Calculated properties

1. La₃Au₃AlGa₅ (Cm): r2SCAN Ga–neighbour distance averaged over the 10 closest atoms 2.979 angstrom, Al–neighbour distance averaged over the 10 closest atoms 2.962 angstrom